Computed values

[r2SCAN+U] Al2VO4 (space group P21/m): largest local moment = 2.09 Bohr magnetons, saturation magnetisation μ_0M_s = 0.00 T, FM stabilisation energy against the most favourable competing order = -284 meV per magnetic atom
[DFT-r2SCAN] Cr3SnC (chromium tin carbide) (space group Pm-3m): largest local moment = 2.46 Bohr magnetons, saturation magnetisation μ_0M_s = 0.00 T, magnitude of the spin polarisation of the Fermi-level density of states = 0.00 %, FM stabilisation energy against the most favourable competing order = -29.8 meV per magnetic atom
[DFT-r2SCAN] intermetallic Mn3Ni2Be20Al5 (space group Cmc2_1): largest local moment = 2.55 Bohr magnetons, saturation magnetisation μ_0M_s = 0.00 T, magnitude of the spin polarisation of the Fermi-level density of states = 0.00 %, FM stabilisation energy against the most favourable competing order = -52 meV per magnetic atom
[r2SCAN+U+rVV10] Fe18O25(OH)4 (space group C2): largest local moment = 3.91 Bohr magnetons, saturation magnetisation μ_0M_s = 0.00 T, FM stabilisation energy against the most favourable competing order = -254 meV per magnetic atom
[r2SCAN+U+rVV10] Zn2CoF6 (zinc cobalt fluoride) (space group Pbcn) (remark: the magnetic order is undecided): largest local moment = 2.64 Bohr magnetons, saturation magnetisation μ_0M_s = 0.34 T, FM stabilisation energy against the most favourable competing order = 0.0 meV per magnetic atom
[r2SCAN+U] Li8Mn3Sn4O15 (lithium manganese tin oxide) (space group C2/m): largest local moment = 4.23 Bohr magnetons, FM stabilisation energy against the most favourable competing order = -63 meV per magnetic atom
[DFT-PBEsol] Ti2MnAl5 (space group P4/mmm): largest local moment = 1.54 Bohr magnetons, saturation magnetisation μ_0M_s = 0.00 T, magnitude of the spin polarisation of the Fermi-level density of states = 0.00 %, FM stabilisation energy against the most favourable competing order = -9 meV per magnetic atom
[r2SCAN+rVV10] ScMn3P3 (scandium manganese phosphide) (space group P2_1/m): largest local moment = 2.83 Bohr magnetons, saturation magnetisation μ_0M_s = 0.00 T, magnitude of the spin polarisation of the Fermi-level density of states = 0.00 %
[r2SCAN+U] LiMgZnCoMn2O8 (space group P4_3) (remark: the magnetic order is undecided): largest local moment = 2.59 Bohr magnetons, saturation magnetisation μ_0M_s = 0.51 T, FM stabilisation energy against the most favourable competing order = 0.0 meV per magnetic atom
[DFT-r2SCAN] MnFeAl10 (space group P312): largest local moment = 2.99 Bohr magnetons, saturation magnetisation μ_0M_s = 0.00 T, magnitude of the spin polarisation of the Fermi-level density of states = 0.00 %, FM stabilisation energy against the most favourable competing order = -70 meV per magnetic atom
[DFT-r2SCAN] ZnFe2GeN4 (space group Pc): largest local moment = 3.36 Bohr magnetons
[DFT-HSE06] Cu8Cr4Ge7O24 (space group P2/m) (remark: the magnetic order is undecided): largest local moment = 2.42 Bohr magnetons, saturation magnetisation μ_0M_s = 0.00 T, FM stabilisation energy against the most favourable competing order = -43 meV per magnetic atom
[DFT-r2SCAN] La2CoTiAsN3 (space group P4/nmm) (remark: the magnetic order is undecided): largest local moment = 0.63 Bohr magnetons, saturation magnetisation μ_0M_s = 0.05 T, magnitude of the spin polarisation of the Fermi-level density of states = 35 %, FM stabilisation energy against the most favourable competing order = 0.0 meV per magnetic atom
[r2SCAN+U] SrYMnFeO6 (space group R3): largest local moment = 3.91 Bohr magnetons, saturation magnetisation μ_0M_s = 0.83 T, FM stabilisation energy against the most favourable competing order = 3 meV per magnetic atom
[DFT-r2SCAN] La2AlCr2N5 (space group Cmcm): largest local moment = 2.33 Bohr magnetons, saturation magnetisation μ_0M_s = 0.54 T, magnitude of the spin polarisation of the Fermi-level density of states = 100 %, FM stabilisation energy against the most favourable competing order = 8 meV per magnetic atom
[DFT-r2SCAN] Ni9Sn (space group P4/m): largest local moment = 0.77 Bohr magnetons, saturation magnetisation μ_0M_s = 0.51 T, magnitude of the spin polarisation of the Fermi-level density of states = 73 %, FM stabilisation energy against the most favourable competing order = 28 meV per magnetic atom